DFT results

PBEsol+D3(BJ) run on fcc Al (110) surface, film thickness 17.0 Å (remark: doubtful: it includes the strain energy of another functional's geometry) finished: E_surf = 1.6 J/m² [lab value: Al (fcc, Fm-3m): mean surface energy 1.14 J/m²]
HSE06 run on TlGaPAs (11-20) surface in R3m, film thickness 4.1 Å finished: CBM depth below vacuum = 3.7 eV
PW91 run on BiAlO3 (100) surface in C2/m, film thickness 11.8 Å finished: IP = 6.0 eV
PBE run on SnO2 (0001) surface in P3221, film thickness 10.6 Å finished: mean nearest-neighbour (NN) spacing = 1.958 Å, film thickness t from the outermost nuclear positions = 8.166 Å, separation of the closest pair of atoms = 1.933 Å
PBE run on Ti2Pt2AlAs in Pmn21, neutral As-on-Al antisite, 24-atom simulation cell, with respect to the elemental phases (remark: doubtful: it includes the strain energy of another functional's geometry) finished: ΔEf = 0.5 eV
PET-OMat-S (machine-learned potential) run on TaWMo (010) surface in Fmm2, film thickness 6.9 Å finished: E_surf = 2.8 J/m²
SevenNet-0 (machine-learned potential) run on C40 TaSi2 in P6422, (0001) surface, 4.4 Å film finished: E_surf = 1.7 J/m²
MACE-MPA-0 (machine-learned potential) run on Sc3AlN4 in C2/m, neutral Sc-on-Al antisite, 32-atom cell, from the pure elements finished: ΔEf = -1.7 eV
LDA run on Mo3ReS8 in Pmm2, In at the Mo position (site 3 of 3), 1 out of 6 finished: density of states N(E) averaged over approximately EF ± 0.4 eV = 0.475 states/eV per atom
LDA run on WMoS2Se2 in P3m1, Nb at the W position, 1 out of 4 (remark: doubtful: it includes the strain energy of another functional's geometry) finished: ΔE_sub = -0.8 eV
PBE+D3(BJ) run on ordered MoS1.5Se0.5 in P3m1, As at the S position (site 3 of 3), 1 out of 12 finished: ΔE_sub = 1.9 eV
PBE run on ordered AlP0.5As0.5 in P-4m2, Ti at the Al position (next to 4 P), 1 out of 16 finished: ΔE_sub = 0.9 eV
GFN1-xTB (tight binding) run on ordered GaP0.5As0.5 in P3m1 finished: highest zone-center phonon frequency of the computed cell = 320.2 cm^-1
r2SCAN run on AgTlTe in Pnma finished: calculated direct gap Eg,dir = 0.987 eV
PBEsol run on SrAl2Si2 in P-3m1, Ga at the Si position, 1 out of 12 finished: ΔE_sub = 0.5 eV
r2SCAN run on VCrAs2 in Pmc21 finished: volume = 15 Å³ per atom
r2SCAN+rVV10 run on α-cristobalite GeO2 (001) surface, film thickness 11.0 Å (remark: doubtful: it includes the strain energy of another functional's geometry) finished: E_surf = 1.7 J/m²
LDA run on InAl3As4 in Cm, (010) surface, 10.2 Å film finished: CBM depth below vacuum = 4.5 eV
PBE run on InAlAsSb in Pm finished: volume = 30 Å³ per atom
WC run on ordered Ta0.25Nb0.75 (110) surface in Fm-3m, film thickness 11.6 Å (remark: doubtful) finished: density of states N(E) averaged over approximately EF ± 0.2 eV = 1.325 states/eV per atom
PBE run on Fe2ZnGe in P4/mmm finished: density of states N(E) averaged over approximately EF ± 0.4 eV = 1.107 states/eV per atom, spin polarization near the Fermi level = -55.38 %, highest spin magnetic moment among all atomic sites = 0.804 μB
r2SCAN run on B2 FeRh (110) surface in Pm-3m, film thickness 10.5 Å finished: workfunction = 4.8 eV
PET-OMAD-S (machine-learned potential) run on IrSbS in Pmn21 finished: ΔHf = -0.5 eV atom⁻¹
PBE+D3 run on wurtzite ZnTe in P63mc, neutral Zn vacancy, 36-atom cell, Zn-rich (remark: doubtful: it includes the strain energy of another functional's geometry) finished: ΔEf = 1.9 eV